Computed values

HSE gives CoCu2Al4 (space group #12) a volume of 13.5 Å³ per atom.
mBEEF gives BeMnS2 (space group #122) (under 4.5 GPa pressure) a net moment of 0.00 μB per atom.
LDA predicts that ZrRuCoGa (space group #216) has a calculated band gap of 0.00 eV.
LDA gives C2H8ClNOGe (space group #2) a calculated smallest direct gap of 3.700 eV.
PBEsol+DMFT predicts that TiScBr6 (space group #148) has a largest lasting moment of a d shell in the paramagnet of 1.003 μB and a largest instantaneous moment of a d shell of 1.442 μB.
GGA-PBEsol predicts that YZnGa (space group #44) ([001] axis strained by -3%, remaining dimensions unchanged) has a mean distance to the nearest neighbour of 2.642 Å, a shortest distance from Y to its first shell of neighbours of 2.975 Å and a longest distance from Y to its first shell of neighbours of 3.578 Å.
r²SCAN0 gives Cr2TeO6 (space group #136) ((100)-layered antiferromagnetic order) a calculated band gap of 4.31 eV.
PBEsol+D3(BJ) predicts that InGa2Se3 (space group #12) has a volume of 24.7 Å³ per atom.
GGA-PBEsol gives WFe3Ni4 (space group #139) (under 8 GPa pressure) a change in volume of -3.198 %.
PET-OMat-S (machine-learned potential) predicts that ordered Ba0.5Sr0.5ZrAs2O8 (space group #12) has a volume of 16.3 Å³ per atom.
WC predicts that Ag2MgSiO4 (space group #82) (under 8 GPa pressure) has a volume of 12.1 Å³ per atom.
WC gives Cr5Mo2 (space group I4/mmm) (remark: doubtful: it includes the strain energy of another functional's geometry) an energy of formation of 0.10 eV per atom.
HSE06+D3(BJ) gives C8H9NOSe (space group #2) (under 1.5 GPa pressure) a volume of 9.1 Å³ per atom.
GGA-PBEsol predicts that TlRbSn2O3 (space group #166) has a hole mass (harmonic mean over directions) of 0.238 m_e and a median energy of the optical transitions of 3.588 eV.
mBJ predicts that CH4N2O (space group #62) has a calculated band gap of 7.31 eV.
GGA-PBEsol gives ordered Ba0.5Sr0.5CuSF (space group #99) a lattice constant a of 3.970 Å, a lattice constant c of 8.770 Å, a density of 5.457 g/cm³ and a mean distance to the nearest neighbour of 2.429 Å.
LDA predicts that silver aluminum sulfide (space group #38) has a density of states within about 0.4 eV of the Fermi level of 0.119 states/eV per atom.
PET-OMat-S (machine-learned potential) gives Mn2Fe3Ge (space group #194) an energy of formation of 0.01 eV per atom.
MACE-MPA-0 (machine-learned potential) gives Ni3AgSn2Sb (space group #8) (biaxial ε∥ = +3%, (100) plane) an energy relative to the unstrained cell of 11.29 meV/atom and a mean in-plane stress, positive in tension of 3.257 GPa.
r²SCAN+D3(BJ) predicts that Al2Se5 (space group #12) (under 3 GPa pressure) has a longest distance from Al to its first shell of neighbours of 2.425 Å and a change in volume of -9.545 %.
MACE-MPA-0 (machine-learned potential) predicts that Ni2AgPb (space group #123) has a shear modulus (Hill average) of 32.39 GPa, a Young's modulus (Hill average) of 87.73 GPa, a highest zone-centre vibration of the computed cell of 167.1 cm⁻¹, an energy relative to the I4/mmm structure of 20.22 meV/atom, a Poisson's ratio (Hill average) of 0.354 and a longitudinal speed of sound in a polycrystal of 3.546 km/s.
HISS predicts that TiAu4 (space group #87) (uniaxial [100] strain of +1%) has a calculated band gap of 0.00 eV.
GGA-PBEsol predicts that BaZrN2 (space group #166) has a volume of 15.6 Å³ per atom.
DD-r²SCANH predicts that NaSeO4 (space group #2) has a calculated band gap of 8.13 eV.